- Sr2Ir2AlSi (#99), (001) plane strained biaxially by -4.5%: r²SCAN D(E) averaged from about 0.2 eV below to about 0.2 eV above E_F 0.681 states/eV per atom, strain energy 51.63 meV per atom, direction-averaged in-plane stress σ_ip (positive for tension) -6.894 GPa
- GeSiC (P3m1), at 6 GPa: r2SCAN+SOC D(E) averaged from about 0.2 eV below to about 0.2 eV above E_F 0.172 states/eV per atom
- MgScSi2 (P4/mmm): HSE D(E) averaged from about 0.2 eV below to about 0.2 eV above E_F 0.413 states/eV per atom, mean Fermi velocity ⟨v_F⟩ 6.819 10⁵ m/s, modulus of rigidity (Hill average) 37.04 GPa, E_VRH 96.93 GPa, C11 105.6 GPa, C12 71.11 GPa
- LaPdAg2 (R3m), on the lattice of LaPdCu2: GGA-PBEsol D(E) averaged from about 0.2 eV below to about 0.2 eV above E_F 0.455 states/eV per atom, mean Fermi velocity ⟨v_F⟩ 5.195 10⁵ m/s
- In4SSe3Te2 (R3m), on the lattice of Sb4SSe3Te2: EV93 D(E) averaged from about 0.2 eV below to about 0.2 eV above E_F 0.147 states/eV per atom
- CaAl2La (#225): HSE D(E) averaged from about 0.2 eV below to about 0.2 eV above E_F 0.539 states/eV per atom, mean Fermi velocity ⟨v_F⟩ 6.355 10⁵ m/s
- Sc3PtZn3Si2 (#189): LDA (VWN) D(E) averaged from about 0.2 eV below to about 0.2 eV above E_F 0.419 states/eV per atom
- SrZn2In (#216), lattice fixed to that of SrMg2In: r²SCAN D(E) averaged from about 0.2 eV below to about 0.2 eV above E_F 0.460 states/eV per atom, direction-averaged Drude plasma frequency 6.052 eV, ρ_0λ averaged over transport directions 13.35 10⁻¹⁶ Ω m²
- NbPtCu4 (#216), (110) plane strained biaxially by -0.8%: r²SCAN D(E) averaged from about 0.2 eV below to about 0.2 eV above E_F 0.572 states/eV per atom, strain energy 1.832 meV per atom, direction-averaged in-plane stress σ_ip (positive for tension) -2.910 GPa
- CaPdPtGa2 (#119), lattice fixed to that of CaPdCuGa2: r²SCAN D(E) averaged from about 0.2 eV below to about 0.2 eV above E_F 0.467 states/eV per atom, direction-averaged Drude plasma frequency 5.441 eV, in-plane Drude plasma frequency 5.513 eV, Drude plasma energy ħω_p along the c axis 5.294 eV, ρ_0λ averaged over transport directions 11.65 10⁻¹⁶ Ω m², product of resistivity and electron mean free path in the ab plane 10.73 10⁻¹⁶ Ω m²
- CuGaSn (#129): WC D(E) averaged from about 0.2 eV below to about 0.2 eV above E_F 0.372 states/eV per atom
- PtB (I4/mmm): BLYP D(E) averaged from about 0.2 eV below to about 0.2 eV above E_F 0.124 states/eV per atom
- LaYSbO2 (#107): GGA-PBEsol D(E) averaged from about 0.2 eV below to about 0.2 eV above E_F 0.154 states/eV per atom, direction-averaged Drude plasma frequency 4.310 eV, in-plane Drude plasma frequency 5.275 eV, Drude plasma energy ħω_p along the c axis 0.292 eV, ρ_0λ averaged over transport directions 25.84 10⁻¹⁶ Ω m², product of resistivity and electron mean free path in the ab plane 17.25 10⁻¹⁶ Ω m²
- Sr2Pd3In (R-3m): HSEsol D(E) averaged from about 0.2 eV below to about 0.2 eV above E_F 0.355 states/eV per atom
- MgScPdNi (#216): SOGGA D(E) averaged from about 0.2 eV below to about 0.2 eV above E_F 0.643 states/eV per atom, mean Fermi velocity ⟨v_F⟩ 5.447 10⁵ m/s
- SrPd2Au (R-3m): GGA-PBEsol D(E) averaged from about 0.2 eV below to about 0.2 eV above E_F 0.415 states/eV per atom, mean Fermi velocity ⟨v_F⟩ 7.106 10⁵ m/s, modulus of rigidity (Hill average) 26.93 GPa, E_VRH 70.34 GPa, C11 176.4 GPa, C12 64.27 GPa
- Ti3Al5 (Pmm2), on the lattice of Cu3Al5: GGA-PBEsol D(E) averaged from about 0.2 eV below to about 0.2 eV above E_F 0.861 states/eV per atom
- Ag6In (#12): SG4 D(E) averaged from about 0.2 eV below to about 0.2 eV above E_F 0.278 states/eV per atom
- Mg2ScSn (P4/mmm), at 2 GPa: HISS D(E) averaged from about 0.2 eV below to about 0.2 eV above E_F 0.274 states/eV per atom, mean Fermi velocity ⟨v_F⟩ 8.515 10⁵ m/s
- RhSn (P63/mmc): r²SCAN D(E) averaged from about 0.2 eV below to about 0.2 eV above E_F 0.350 states/eV per atom
- ZrPd3 (I4/mmm), on the lattice of TaPd3: AM05 D(E) averaged from about 0.2 eV below to about 0.2 eV above E_F 0.393 states/eV per atom, mean Fermi velocity ⟨v_F⟩ 4.667 10⁵ m/s
- CaLa2Zn (#123), (100) plane strained biaxially by -0.8%: HSE D(E) averaged from about 0.2 eV below to about 0.2 eV above E_F 0.655 states/eV per atom, mean Fermi velocity ⟨v_F⟩ 3.248 10⁵ m/s, strain energy 0.618 meV per atom, direction-averaged in-plane stress σ_ip (positive for tension) -0.414 GPa
- Sc2LaCu (#99): r²SCAN (remark: doubtful: two programs disagree under PBEsol) D(E) averaged from about 0.2 eV below to about 0.2 eV above E_F 0.759 states/eV per atom, largest single-site spin moment (m_max) 0.705 Bohr magnetons
- BaAsF (#63), ε_biax = +2% in the (001) plane, all other strains zero: r²SCAN (remark: doubtful) D(E) averaged from about 0.2 eV below to about 0.2 eV above E_F 0.169 states/eV per atom
- SiNbC2 (#141): GGA-PBEsol D(E) averaged from about 0.2 eV below to about 0.2 eV above E_F 0.402 states/eV per atom
- SrAu2GaSn (#44): OFR2 D(E) averaged from about 0.2 eV below to about 0.2 eV above E_F 0.454 states/eV per atom
- BaAuIn3 (#107): HSE D(E) averaged from about 0.2 eV below to about 0.2 eV above E_F 0.354 states/eV per atom, modulus of rigidity (Hill average) 24.66 GPa, E_VRH 63.45 GPa, C11 86.36 GPa, C12 18.17 GPa, C13 39.89 GPa
- WReS3Te (#156), shear strain of +2.25% between the [0001] and [1-100] directions: optB86b-vdW D(E) averaged from about 0.2 eV below to about 0.2 eV above E_F 0.360 states/eV per atom, strain energy 0.410 meV per atom, τ_shear 0.292 GPa
- MgPtCuIn (#216): GGA-PBEsol D(E) averaged from about 0.2 eV below to about 0.2 eV above E_F 0.293 states/eV per atom, mean Fermi velocity ⟨v_F⟩ 11.31 10⁵ m/s, modulus of rigidity (Hill average) 30.08 GPa, E_VRH 83.47 GPa, C11 132.3 GPa, C12 119.3 GPa
- Au6In (#123): GGA-PBEsol D(E) averaged from about 0.2 eV below to about 0.2 eV above E_F 0.318 states/eV per atom, modulus of rigidity (Hill average) 25.10 GPa, E_VRH 70.91 GPa, C11 158.5 GPa, C12 134.4 GPa, C13 121.2 GPa
- LaYGeSe (R3m): LDA D(E) averaged from about 0.2 eV below to about 0.2 eV above E_F 0.282 states/eV per atom, mean Fermi velocity ⟨v_F⟩ 4.051 10⁵ m/s
- TaW3CN3 (P3m1): HSE D(E) averaged from about 0.2 eV below to about 0.2 eV above E_F 0.562 states/eV per atom